Al+Ta co-substituted HfO₂ with the tetragonal P42/nmc structure (cation-site fractions: 6.25% Al, 6.25% Ta) (clamped to the polar phase's (001) plane at +2% biaxial strain, in its own lowest orientation, one quasi-random Hf28Al2Ta2O64 cell) was studied in r2SCAN+rVV10 (remark: this method missed its lab check; the tetragonal cell is distorted, and is tetragonal only on average), where its ΔE relative to the m-phase film equals 89.2 meV per formula unit.